Computed values

We ran hybrid DFT (HSE06) on Pd on S's site in free-standing monolayer 2H-WS2 (remark: such sites, shapes and spins missed their lab check) and found that its net spin moment (charge 0) is 0.0 μB, its distance from the Pd atom to its nearest neighbour, W (charge 0) is 2.66 Å, its Bader charge of the Pd atom (charge 0) is -0.23 e, its net spin moment (charge -1) is 1 μB, its distance from the Pd atom to its nearest neighbour, W (charge -1) is 2.63 Å and its Bader charge of the Pd atom (charge -1) is -0.26 e.

We ran r²SCAN+rVV10 on Sc,F-codoped t-HfO<sub>2</sub> (P42/nmc) with 3.12% Sc on the cation sublattice and 1.56% F on the anion sublattice (stress-free, one quasi-random Hf31ScO63F cell) and found that its mean Born effective charge of Sc is 3.95 e, its mean Born effective charge of Hf is 5.26 e, its mean Born effective charge of O is -2.63 e and its mean Born effective charge of F is -1.60 e.

We ran HSE06 on r²SCAN geometries on an O atom (bonded to 3 In; 3.15 Å from the defect) at an O vacancy holding two H (charge 0; as two H on metals; the missing O was bonded to 4 In; nearest metals In at 1.8 Å, In at 2.4 Å, In at 2.5 Å, In at 3.1 Å and In at 3.7 Å) in amorphous In2O3 (remark: such values missed their lab check; a learned potential made the glass) and found that its quadrupole coupling C_Q of ¹⁷O is 4.55 MHz.

When an O atom (bonded to 3 Ga; 3.11 Å from the defect) at an O vacancy (charge 0; the missing O was bonded to 3 Ga; nearest metals Ga at 1.3 Å, Ga at 1.7 Å, Ga at 3.0 Å, Ga at 3.2 Å and Ga at 3.3 Å) in am-Ga<sub>2</sub>O<sub>3</sub> is calculated with HSE06 on r²SCAN geometries (remark: such values missed their lab check; a learned potential made the glass; includes a lasting rearrangement of the glass), the quadrupole coupling C_Q of ¹⁷O is 5.98 MHz.

We ran CCSD(T)//ωB97X-D3(BJ) on the gas-phase dissociative ionization e⁻ + InMe(iPr) → In(iPr)⁺ + CH3 + 2 e⁻ (remark: not checked against measurements) and found that its thermochemical threshold energy at 0 K is 7.81 eV.

We ran binary-encounter-Bethe (BEB) theory on Hartree-Fock orbitals with an ωB97M-V threshold on gaseous RhCp (name: (cyclopentadienyl)rhodium) (remark: not checked against measurements; Hartree-Fock's electronic state may differ from DFT's) and found that its total electron-impact ionization cross section at 8 eV is 0.397 Å², its total electron-impact ionization cross section at 10 eV is 1.23 Å², its total electron-impact ionization cross section at 12 eV is 2.39 Å², its total electron-impact ionization cross section at 15 eV is 4.33 Å², its total electron-impact ionization cross section at 20 eV is 7.85 Å² and its total electron-impact ionization cross section at 30 eV is 12.8 Å².

When the Σ51 (772)[1-10] symmetric tilt grain boundary in bcc Mo is calculated with DFT (r2SCAN), the shortest Mo-Mo distance is 2.42 Å.

We ran ωB97M-V//ωB97X-D3(BJ) on ion-pair production in the gas phase (e + PtBr<sub>2</sub> → PtBr⁺ + Br⁻ + e) (remark: not checked against measurements) and found that its thermochemical threshold energy at 0 K is 8.86 eV.